Calculated properties

| Crystal | Space group | System | Functional | Surface energy [J/m²] |
|---|---|---|---|---|
| AgCd2AlO4 (100) | I-42m, no. 121 | t_film = 5.1 Å | r²SCAN | 1.32 |